Simulation summary

1. methylated amorphous SiO2 (a model of SiOCH), with 2.8 Si-CH3 and 1.4 OH per nm², tricarbonyl(1,3-cyclohexadiene)ruthenium adsorbed, 1.45 nm² cell: ωB97M-V//r2SCAN+rVV10 (remark: not checked against measurements; one patch of a glass that a learned potential made; the slab may have a lower form) molecular adsorption energy (negative if bound) -0.70 eV
2. bare ruthenium(0001), HfCl4 adsorbed on a full inhibitor layer of butanethiol (bound by BuSH → C4H9S* + ½ H2; 5.7 per nm²), less one molecule per cell,, 1.57 nm² supercell: r2SCAN+rVV10 (remark: not checked against measurements) molecular adsorption energy (negative if bound) -0.43 eV
3. bare TiN(100), bis(cyclopentadienyl)ruthenium adsorbed on a full inhibitor layer of ethanol (bound by EtOH → C2H5O* + ½ H2; 6.7 per nm²), less one molecule per cell,, 1.78 nm² cell: optB88-vdW//r2SCAN+rVV10 (remark: not checked against measurements; its electronic state is in doubt) molecular adsorption energy (negative if bound) -0.88 eV
4. amorphous Si3N4 surface with 4.3 NH2 nm⁻² and 4.3 NH nm⁻², (cyclopentadienyl)tris(dimethylamido)hafnium adsorbed on a full inhibitor layer of 2,2,6,6-tetramethyl-3,5-heptanedione (enol) (bound by Hthd + NH2* → C11H19O2* + NH3; 1.7 per nm²), less one molecule per cell,, 1.16 nm² supercell: ωB97M-V//r2SCAN+rVV10 (remark: not checked against measurements; one patch of a glass that a learned potential made; the reference layer relaxed to a lower form; the slab has a lower form) molecular adsorption energy (negative if bound) -1.07 eV
5. bare tungsten(110), MoCl5 adsorbed on a full inhibitor layer of N,N-dimethylaniline (bound by PhNMe2 → C8H10N* + ½ H2; 2.0 per nm²), 1.48 nm² supercell: rev-vdW-DF2//r2SCAN+rVV10 (remark: not checked against measurements; the adsorbed precursor is ionized, so this holds only at about one per cell) molecular adsorption energy (negative if bound) -2.22 eV
6. bare molybdenum(110), MoO2Cl2 adsorbed on a full inhibitor layer of trimethoxy(phenyl)silane (bound by SiPh(OMe)3 → SiC9H13O3* + ½ H2; 1.3 per nm²), 1.54 nm² supercell: rev-vdW-DF2//r2SCAN+rVV10 (remark: not checked against measurements) molecular adsorption energy (negative if bound) -4.27 eV
7. bare copper(111), trichloro(propyl)silane adsorbed, 0.88 nm² supercell: RPBE//r2SCAN+rVV10 (remark: not checked against measurements) molecular adsorption energy (negative if bound) 0.52 eV
8. amorphous TiO2 with 4.1 OH per nm², H2 adsorbed on a full inhibitor layer of butylphosphonic acid (bound by BuPO3H2 + OH* → PC4H10O3* + H2O; 3.4 per nm²), 1.46 nm² cell: HSE06-D3(BJ)//r2SCAN+rVV10 (remark: r2SCAN+rVV10 missed its lab check on layers' densities and losses; one patch of a glass that a learned potential made) molecular adsorption energy (negative if bound) -0.11 eV
9. amorphous Al2O3 with 7.2 OH/nm², butylphosphonic acid adsorbed, 1.11 nm² supercell: rev-vdW-DF2//r2SCAN+rVV10 (remark: not checked against measurements; one patch of a glass that a learned potential made; the slab has a lower form) molecular adsorption energy (negative if bound) -2.40 eV
10. bare Co(0001), tricarbonyl(trimethylenemethane)ruthenium adsorbed on a full inhibitor layer of aniline (bound by aniline → C6H6N* + ½ H2; 2.0 per nm²), less one molecule per cell,, 1.47 nm² cell: optB88-vdW//r2SCAN+rVV10 (remark: not checked against measurements) molecular adsorption energy (negative if bound) -0.54 eV
11. amorphous HfO2 with 6.7 OH/nm², CF3C2H4SH adsorbed, 1.19 nm² supercell: optB88-vdW//r2SCAN+rVV10 (remark: not checked against measurements; one patch of a glass that a learned potential made) molecular adsorption energy (negative if bound) -1.17 eV
12. hydroxylated m-ZrO2(-111) surface (4.5 bridging OH/nm²), MoCl5 adsorbed on a full inhibitor layer of acetic acid (bound by AcOH + OH* → C2H3O2* + H2O; 4.5 per nm²), less one molecule per cell,, 1.33 nm² supercell: optB88-vdW//r2SCAN+rVV10 (remark: not checked against measurements) molecular adsorption energy (negative if bound) -1.12 eV